Computed values

1. FeNi (P4/mmm), (001) surface, L10 structure, 17.7 Å slab, relaxed in the 1×1 cell, cut between atomic planes 1.77 Å apart, with Ni outermost on one side and Fe on the other, on the side cut with Fe outermost, for the Ni atom 1.74 Å below the outermost atom: DFT (PBEsol) outward displacement from the bulk site 0.01 Å, lateral displacement from the bulk site 0.00 Å, Bader charge -0.24 e, shortest Ni-Fe distance 2.465 Å, atomic magnetic moment 0.69 μB
2. TiN (Fm-3m, no. 225), close-packed ledge of type B (triangular microfacet) on the (111) surface, Ti-terminated,, single-height unreconstructed steps separated by 6.0 Å terraces on (331), edge termination ranked second in stability by PBEsol at the centre of the chemical potential window, lowest coordination number 2 on Ti, 0.33 N atoms missing per period with respect to bulk and terraces, evaluated at the Ti site having 2 neighbours out to 2.53 Å: DFT (PBEsol) outward displacement from the bulk site (normal to the vicinal surface) -0.18 Å, mean change in its bond lengths from the bulk -6.3 %, centre of its occupied d states (relative to the Fermi level) -2.00 eV
3. Ni (Fm-3m, no. 225), surface step with line direction [010] on the (100) plane, 11-fold coordinated Ni atom (neighbors within 2.94 Å) on the stepped (301) surface with 5.2 Å wide terraces and unreconstructed single-layer steps: DFT (PBEsol) outward displacement from the bulk site (normal to the vicinal surface) 0.04 Å, mean change in its bond lengths from the bulk -0.5 %, centre of its occupied d states (relative to the Fermi level) -2.03 eV, atomic magnetic moment 0.64 μB
4. BeTe (F-43m, no. 216), (110) surface, Be atom 0.63 Å beneath the outermost atom of a relaxed 1×1 slab, Be–Te-terminated on both sides, thickness 20.0 Å, interlayer spacing 2.00 Å at the cleavage plane: r2SCAN meta-GGA outward displacement from the bulk site -0.48 Å, lateral displacement from the bulk site 0.39 Å, Bader charge 1.53 e, shortest Be-Te distance 2.378 Å
5. TiAl3 (I4/mmm), (100) surface, D022 structure, 15.3 Å slab, relaxed in the 1×1 cell, cut between atomic planes 1.91 Å apart, with Ti and Al outermost on both sides, for the Al atom 0.08 Å below the outermost atom: r2SCAN meta-GGA (remark: r2SCAN probably overstates the clean faces' magnetism) outward displacement from the bulk site -0.04 Å, lateral displacement from the bulk site 0.00 Å, Bader charge -0.13 e, shortest Al-Ti distance 2.688 Å
6. ZrSi₂ (Cmcm, no. 63), (100) surface, C49, lattice axes ordered c < a < b, slab 16.6 Å, 1×1 surface cell relaxed, cleavage plane through a shared atomic layer, 1 Zr and 1 Si per cell exposed on one side versus 1 Zr and 3 Si on the other, side exposing 1 Zr and 3 Si per cell, Zr site 1.45 Å beneath the top atom: r2SCAN meta-GGA (remark: r2SCAN probably overstates the clean faces' magnetism) outward displacement from the bulk site -1.18 Å, lateral displacement from the bulk site 1.91 Å, Bader charge 1.36 e, shortest Zr-Si distance 2.711 Å, atomic magnetic moment 0.00 μB
7. TiSi2 (P6222), (01-12) surface, C40 structure, 15.3 Å slab, relaxed in the 1×1 cell, cut between atomic planes 0.44 Å apart, with 1 Si per cell outermost on one side and 2 Si per cell on the other, on the side cut with 1 Si per cell outermost, for the Si atom 0.24 Å below the outermost atom: r2SCAN meta-GGA (remark: r2SCAN probably overstates the clean faces' magnetism) outward displacement from the bulk site 0.31 Å, lateral displacement from the bulk site 1.66 Å, Bader charge -0.55 e, shortest Si-Si distance 2.322 Å
8. NiAl (Pm-3m, no. 221), kink in the [1-11]-oriented step on the (110) surface, unreconstructed vicinal (6 5 -2), kink separation 8.3 Å, terrace width 7.7 Å, kink Al excess of +0.5 atoms relative to crystal and terraces, Al atoms of coordination 10 (neighbours within 2.98 Å), averaged: DFT (PBEsol) outward displacement from the bulk site (normal to the vicinal surface) 0.10 Å, mean change in its bond lengths from the bulk 0.8 %
9. Ti₂N (P4₂/mnm, no. 136), (101) surface, anti-rutile-type structure, 15.5 Å slab, relaxed in the 1×1 cell, cut between atomic planes 1.05 Å apart, with Ti outermost on both sides, for the outermost Ti atom: r2SCAN meta-GGA (remark: r2SCAN probably overstates the clean faces' magnetism) outward displacement from the bulk site -0.20 Å, lateral displacement from the bulk site 0.12 Å, Bader charge 0.69 e, shortest Ti-N distance 2.009 Å, atomic magnetic moment 0.80 μB
10. CoSi₂, open [11-2] step on the (111) surface, CaF2-type, no reconstruction, terrace ending in a complete Si-Co-Si sandwich, step one layer high, (597) vicinal, terrace width 13.2 Å, next-lowest-energy PBEsol edge termination at intermediate chemical potentials, lowest coordination 5 (Si), stoichiometric, Si site with CN 5 (cutoff 2.76 Å): DFT (PBEsol) outward displacement from the bulk site (normal to the vicinal surface) -0.09 Å, mean change in its bond lengths from the bulk -2.0 %
11. VAl₃ (I4/mmm, no. 139), (110) surface, relaxed 1×1 D0_22 slab (15.9 Å thick, cut at a 1.32 Å layer gap, Al termination opposite an V+Al termination), V+Al-terminated face, Al atom 1.40 Å below the outermost atom: r2SCAN meta-GGA (remark: r2SCAN probably overstates the clean faces' magnetism) outward displacement from the bulk site 0.08 Å, lateral displacement from the bulk site 0.00 Å, Bader charge -0.03 e, shortest Al-Al distance 2.646 Å, atomic magnetic moment 0.03 μB
12. RuAl (Pm-3m), (311) surface, 16.2 Å slab, relaxed in the 1×1 cell, cut between atomic planes 0.45 Å apart, with Ru outermost on one side and Al on the other, on the side cut with Al outermost, for the Ru atom 0.40 Å below the outermost atom: r2SCAN meta-GGA (remark: r2SCAN probably overstates the clean faces' magnetism) outward displacement from the bulk site -0.12 Å, lateral displacement from the bulk site 0.11 Å, Bader charge -1.57 e, shortest Ru-Al distance 2.499 Å, atomic magnetic moment 0.66 μB
13. TaP (I41md), (100) surface, NbAs-type structure, 16.6 Å slab, relaxed in the 1×1 cell, a cut that shares one atomic plane's atoms between the two sides, with Ta and P outermost on both sides, on one of the slab's two faces, for the Ta atom 1.64 Å below the outermost atom: r2SCAN meta-GGA (remark: r2SCAN probably overstates the clean faces' magnetism; the clean faces are a reconstruction, which may need heat to form) outward displacement from the bulk site -0.07 Å, lateral displacement from the bulk site 0.09 Å, Bader charge 1.40 e, shortest Ta-P distance 2.472 Å
14. CoAl (Pm-3m, no. 221), (111) surface, slab thickness 16.3 Å, 1×1 cell, relaxed, interplanar spacing at the cleavage plane 0.81 Å, terminations Al and Co, Co side, outermost Co site: r2SCAN meta-GGA outward displacement from the bulk site -0.16 Å, Bader charge -1.25 e
15. BAs (F-43m, no. 216), (110) surface, B atom 0.54 Å beneath the outermost atom of a relaxed 1×1 slab, B–As-terminated on both sides, thickness 18.6 Å, interlayer spacing 1.69 Å at the cleavage plane: r2SCAN meta-GGA outward displacement from the bulk site -0.37 Å, lateral displacement from the bulk site 0.29 Å, Bader charge 0.15 e, shortest B-As distance 2 Å
16. AlSb (F-43m, no. 216), (100) surface, slab thickness 18.5 Å, 1×1 cell, relaxed, interplanar spacing at the cleavage plane 1.54 Å, terminations Al and Sb, Sb side, outermost Sb site: r2SCAN meta-GGA (remark: the clean faces are a reconstruction, which may need heat to form; may depend on the slab's thickness) outward displacement from the bulk site 0.01 Å, lateral displacement from the bulk site 0.01 Å, Bader charge -0.90 e, shortest Sb-Al distance 2.67 Å
17. Al₂O₃ (R-3c, no. 167), (01-11) surface, corundum-type structure, 11.8 Å slab, relaxed in the 1×1 cell, a corrugated cut whose sides interlock by 0.44 Å, with O outermost on both sides, for the O atom 0.68 Å below the outermost atom: r2SCAN meta-GGA (remark: may depend on the slab's thickness) outward displacement from the bulk site -0.06 Å, lateral displacement from the bulk site 0.09 Å, Bader charge -1.65 e, shortest O-Al distance 1.765 Å
18. Co (P6₃/mmc, no. 194), step edge parallel to [-12-10] (vicinal tilt toward (0001)) between (10-11) terraces, (30-34) vicinal slab, no reconstruction, step height 1 layer, terrace width 14.5 Å, short first interlayer spacing on the terrace, lowest-energy step-edge termination (PBEsol), minimum coordination number 7 at Co, mean for Co sites of coordination number 8 within 2.92 Å: DFT (PBEsol) outward displacement from the bulk site (normal to the vicinal surface) -0.04 Å, mean change in its bond lengths from the bulk -0.9 %, centre of its occupied d states (relative to the Fermi level) -2.02 eV, atomic magnetic moment 1.79 μB
19. Pb (Fm-3m), (100) surface, 17.5 Å slab, relaxed in the 1×1 cell, cut between atomic planes 2.50 Å apart, for the outermost Pb atom: r2SCAN meta-GGA outward displacement from the bulk site -0.09 Å, lateral displacement from the bulk site 0.00 Å, Bader charge 0.01 e, shortest Pb-Pb distance 3.398 Å
20. LiTaO₃ (R3c, no. 161), (01-12) surface, LiNbO3-type structure, 18.7 Å slab, relaxed in the 1×1 cell, cut between atomic planes 1.03 Å apart, with Li outermost on one side and O on the other, on the side cut with O outermost, for the Ta atom 0.73 Å below the outermost atom: r2SCAN meta-GGA (remark: may depend on the slab's thickness) outward displacement from the bulk site 0.07 Å, lateral displacement from the bulk site 0.13 Å, Bader charge 2.90 e, shortest Ta-O distance 1.837 Å
21. BeSe (F-43m), (110) surface, 18.3 Å slab, relaxed in the 1×1 cell, cut between atomic planes 1.83 Å apart, with Be and Se outermost on both sides, for the outermost Se atom: r2SCAN meta-GGA outward displacement from the bulk site 0.12 Å, lateral displacement from the bulk site 0.06 Å, Bader charge -1.58 e, shortest Se-Be distance 2.155 Å
22. Cu₃Pd (Pm-3m, no. 221), (100) surface, L12 structure, 18.4 Å slab, relaxed in the 1×1 cell, cut between atomic planes 1.84 Å apart, with Cu outermost on one side and Cu and Pd on the other, on the side cut with Cu and Pd outermost, for the outermost Pd atom: r2SCAN meta-GGA outward displacement from the bulk site 0.03 Å, lateral displacement from the bulk site 0.00 Å, Bader charge -0.30 e, shortest Pd-Cu distance 2.602 Å
23. WSi₂ (I4/mmm, no. 139), (111) surface, C11b structure, 16.3 Å slab, Si-terminated on both sides, cleaved at the 0.37 Å interlayer spacing, relaxed in a 1×1 cell, topmost Si atom: r2SCAN meta-GGA outward displacement from the bulk site 0.20 Å, lateral displacement from the bulk site 0.38 Å, Bader charge -0.16 e, shortest Si-Si distance 2.336 Å
24. RuO₂ (P4₂/mnm, no. 136), (110) surface, rutile phase, relaxed 1×1 slab, thickness 15.8 Å, interlayer spacing at the cut 0.70 Å, O termination on both faces, O at a depth of 1.12 Å from the outermost atom: r2SCAN meta-GGA outward displacement from the bulk site 0.05 Å, lateral displacement from the bulk site 0.03 Å, Bader charge -0.94 e, shortest O-Ru distance 1.969 Å